{"formula": "wolframite-type NiMoO4", "sg": "P2/c, monoclinic", "case": "silicon-for-oxygen substitution (Si_O) (next to 2 Mo and 1 Ni), 1 in 32", "xc": "r²SCAN+rVV10", "remark": "not the ground state", "total spin moment ms of the cell [Bohr magnetons]": 12, "largest atomic spin magnetic moment [Bohr magnetons]": 1.609}
{"formula": "orthorhombic Ba2Lu2O5", "sg": "Ima2, orthorhombic", "case": "phosphorus-for-oxygen substitution (P_O) (site 1 of 3), 1 in 20", "xc": "WC", "total spin moment ms of the cell [Bohr magnetons]": 1, "largest atomic spin magnetic moment [Bohr magnetons]": 0.671}
{"formula": "pyrite-type PbO2", "case": "silver-for-lead substitution (Ag_Pb), 1 in 8", "xc": "DFT-r2SCAN", "total spin moment ms of the cell [Bohr magnetons]": 0.969, "largest atomic spin magnetic moment [Bohr magnetons]": 0.324}
{"formula": "rhombohedral KClF6", "sg": "R-3, rhombohedral", "case": "selenium-for-chlorine substitution (Se_Cl), 1 in 4", "xc": "DFT-PBEsol", "total spin moment ms of the cell [Bohr magnetons]": 1, "largest atomic spin magnetic moment [Bohr magnetons]": 0.161}
{"formula": "rhombohedral Al7As5Sb2", "sg": "R3m, rhombohedral", "case": "tin-for-aluminum substitution (Sn_Al) (site 7 of 7), 1 in 21", "xc": "DFT-r2SCAN", "remark": "doubtful", "total spin moment ms of the cell [Bohr magnetons]": 0.250, "largest atomic spin magnetic moment [Bohr magnetons]": 0.040}
{"formula": "rhombohedral AcRhH6", "sg": "R-3m, rhombohedral", "case": "titanium-for-rhodium substitution (Ti_Rh), 1 in 4", "xc": "r²SCAN+rVV10", "total spin moment ms of the cell [Bohr magnetons]": 1, "largest atomic spin magnetic moment [Bohr magnetons]": 0.536}
{"formula": "CsHF", "sg": "C2/m", "case": "neutral F vacancy, 24-atom cell", "xc": "DFT-r2SCAN", "total spin moment ms of the cell [Bohr magnetons]": 1, "largest atomic spin magnetic moment [Bohr magnetons]": 0.027}
{"formula": "cubic CoPt3", "sg": "Pm-3m, cubic", "case": "gallium-for-platinum substitution (Ga_Pt), 1 in 24", "xc": "DFT-PBEsol", "remark": "doubtful", "total spin moment ms of the cell [Bohr magnetons]": 21.94}
{"formula": "Mg2Pb5S7", "sg": "C2/m", "case": "Sb substituting for S (site 1 of 4), 1 in 21", "xc": "optB88-vdW", "remark": "doubtful", "total spin moment ms of the cell [Bohr magnetons]": 0.421, "largest atomic spin magnetic moment [Bohr magnetons]": 0.131}
{"formula": "post-perovskite MgGeO3", "case": "cobalt-for-germanium substitution (Co_Ge), 1 in 6", "xc": "DFT-r2SCAN", "remark": "doubtful: the cell isn't fully relaxed", "total spin moment ms of the cell [Bohr magnetons]": 1, "largest atomic spin magnetic moment [Bohr magnetons]": 0.782}
{"formula": "trigonal Sn5Ge4Si3", "sg": "P3m1, trigonal", "case": "manganese-for-silicon substitution (Mn_Si) (next to 3 Ge and 1 Sn), 1 in 9", "xc": "DFT-PBEsol", "remark": "doubtful: the moment doesn't fit the electron count, so bands are partly filled on this k-mesh", "total spin moment ms of the cell [Bohr magnetons]": 3.558, "largest atomic spin magnetic moment [Bohr magnetons]": 3.533}
{"formula": "Li2O", "sg": "Fm-3m", "case": "Mo substituting for Li, 1 in 32", "xc": "DFT-r2SCAN", "total spin moment ms of the cell [Bohr magnetons]": 5}